First-principles data

Task: estimate the PBEsol result for lanthanum incorporated on the barium sublattice in cubic Ba₂Ir₃O₉ (I23) (substituted fraction x = 1/4).
Answer: density of electronic states g(E) within roughly 0.4 eV on either side of the Fermi level 0.579 states/eV per atom

Q: What does r2SCAN+rVV10 give for cubic Fe₁₅Pd (Pm-3m)?
A: The density of electronic states g(E) within roughly 0.4 eV on either side of the Fermi level is 0.647 states/eV per atom, the spin polarization near the Fermi level is -58.62 % and the largest single-site spin moment (m_max) is 2.858 Bohr magnetons.